Calculated properties

According to ωB97M-V/SMD//B3LYP-D4, the aqueous cleavage of the Si-H bond of SiH2(NH2)-H (a cluster model of hydrogen-rich nitride or polysilazane) by HF (3 further explicit waters, etchant at 1 mol/L, associative path) (remark: this method missed its lab check) has an electronic energy of the post-reaction complex with respect to the separated reactants of -164.2 kJ mol⁻¹.

According to r2SCAN+rVV10, layered hexagonal (held flat) AlN with Mg on 8.33% of the cation sites and Hf on 8.33% of the cation sites (clamped to the wurtzite phase's (0001) plane at 0% biaxial strain, one quasi-random Al40Mg4Hf4N48 cell) has a volume/cation of 19.47 Å³, an axial ratio c/a of 1.410 and an in-plane film stress, averaged over the two in-plane directions (tensile > 0) of -29.2 GPa.